We ran DFT-HSE06 on C<sub>4</sub>H<sub>6</sub>K<sub>2</sub>MoO<sub>11</sub> (P2<sub>1</sub>) and found that its theoretical band gap is 4.53 eV.
When MgHfO3 (R-3) is calculated with GW (G0W0 from r²SCAN), the theoretical band gap is 7.62 eV.
When La<sub>6</sub>N<sub>5</sub>S (C2/m) is calculated with DFT-r2SCAN, the theoretical band gap is 0.00 eV.
When Cs<sub>2</sub>F<sub>7</sub>KV<sub>2</sub> (I4/mmm) is calculated with DFT-HSE06, the theoretical band gap is 3.63 eV.
When F<sub>6</sub>PaRb (Cmme) is calculated with DFT-HSE06, the theoretical band gap is 6.38 eV.
When Na2InF5 (Cmcm) is calculated with DFT-HSE06, the theoretical band gap is 6.95 eV.
We ran DFT-r2SCAN on CuMgSi (Imm2) and found that its theoretical band gap is 0.00 eV.
When Cl<sub>16</sub>Ga<sub>4</sub>Hg<sub>11</sub>P<sub>4</sub> (C2/m) is calculated with r²SCAN+rVV10, the theoretical band gap is 2.25 eV.
When CuCdCl4 (C2/c) is calculated with DFT-HSE06, the theoretical band gap is 2.97 eV.
When La<sub>4</sub>S<sub>3</sub>Sb (Pmmm) is calculated with r²SCAN+rVV10, the theoretical band gap is 0.00 eV.
When BrCa<sub>2</sub>Sb (C2/c) is calculated with r²SCAN+rVV10, the theoretical band gap is 1.29 eV.
When NiMn2Ti3(PO4)6 (R3) is calculated with DFT-HSE06, the theoretical band gap is 3.57 eV.
When AlGa<sub>2</sub>Zr<sub>5</sub> (I4/mcm) is calculated with DFT-r2SCAN, the theoretical band gap is 0.00 eV.
When SrCuF4 (I41/a) is calculated with DFT-HSE06, the theoretical band gap is 5.36 eV.
When C5H9GdN2O8 (C2221) is calculated with DFT-HSE06, the theoretical band gap is 6.38 eV.
When AgAu<sub>14</sub>Pt (Amm2) is calculated with DFT-r2SCAN, the theoretical band gap is 0.00 eV.
When BaO<sub>6</sub>SrWY (P-1) is calculated with r²SCAN+U, the theoretical band gap is 1.33 eV.
When Cl<sub>8</sub>CsFe<sub>2</sub>K (C2/m) is calculated with r²SCAN+U+rVV10, the theoretical band gap is 2.77 eV.
We ran DFT-HSE06 on NaMnSn2Cl8 (P2/m) and found that its theoretical band gap is 0.00 eV.
We ran DFT-HSE06 on Cl<sub>6</sub>K<sub>2</sub>LiTb (P2<sub>1</sub>/c) (remark: 4f levels left out) and found that its theoretical band gap is 6.77 eV.
When F<sub>12</sub>Mg<sub>3</sub>Rb<sub>4</sub>V (Im-3m) is calculated with DFT-HSE06, the theoretical band gap is 4.52 eV.
When TiV(PO4)3 (R3c) is calculated with DFT-HSE06, the theoretical band gap is 2.62 eV.
We ran DFT-HSE06 on F<sub>6</sub>NiSc (R-3) and found that its theoretical band gap is 3.57 eV.
We ran DFT-HSE06 on CaCuPdF6 (P42nm) and found that its theoretical band gap is 3.54 eV.